First-principles data

Q: What does rev-vdW-DF2//r2SCAN+rVV10 give for the reaction O-H* + Ru(PhEt)(Et-chd) → O-Ru(PhEt)(Et-chd·H)* (Ru(PhEt)(Et-chd) = (1-ethyl-1,4-cyclohexadiene)(ethylbenzene)ruthenium) at a full inhibitor layer of acetic acid (bound by AcOH + OH* → C2H3O2* + H2O; 3.4 per nm²), less one molecule per cell, on amorphous SiO₂ surface with an OH density of 4.1 nm⁻² (in-plane cell area 1.45 nm²) (remark: not checked against measurements; a spectator ligand has slipped on or left its metal; an unconfirmed saddle; crowded by its periodic images; one patch of a glass that a learned potential made; the slab has a lower form)?
A: The activation barrier (from the adsorbed state) is 1.69 eV.

Task: estimate the RPBE//rev-vdW-DF2 result for the overall reaction MoCl₄(g) + (2/3) B₂H₆(g) = Mo(s) + (4/3) BCl₃(g) + 2 H₂(g) (remark: this method missed its lab check, putting depositions too far uphill).
Answer: electronic reaction energy -0.86 eV, reaction free energy with each gas at 1 bar (200 °C) -1.86 eV, reaction free energy with each gas at 1 bar (300 °C) -2.01 eV and reaction free energy with each gas at 1 bar (400 °C) -2.18 eV